DFT results

[r2SCAN+rVV10] α-cristobalite SiO2(101) surface with 4.9 single silanol groups per nm², band of the antisymmetric Si-C stretch of CH3 bonded to Si (mixed with the rock of CH3 bonded to Si; skeletal bend at Si bonded to two C and two O; one mode per cell) at the reacting site after the step O-H* + SiMe3(OEt) → O-SiMe2(OEt)* + CH4, cell covering 1.6 square nanometres (remark: not checked against measurements; the product may have lower forms): surface-normal component of the infrared intensity per cell = 3.7 km/mol